Computed values

YScNiSi2 (space group C2/m, #12) by DFT-r2SCAN -> density 4.71 g/cm³, energy above competing phases 48 meV/atom, cohesive energy 5.28 eV/atom, states at Fermi level 0.45 per eV per atom
TlFe(CO3)2 (space group R-3, #148) by r2SCANh -> energy of formation -1.48 eV/atom